## Ni4Pd [I4/mmm], (107) surface
r²SCAN+rVV10 results
surface formation energy: 2.3 J m-2

## LiCa4B3N6(110) surface [Im-3m, no. 229]
r2SCAN results
remark: may be polar
surface formation energy: 1.6 J m-2

## forsterite (Mg2SiO4) [Pnma], (121) surface
r2SCAN results
surface formation energy: 1.5 J m-2

## Nb2V4O9 [Cc], (023) surface
r2SCAN results
remark: may be polar
surface formation energy: 1.5 J m-2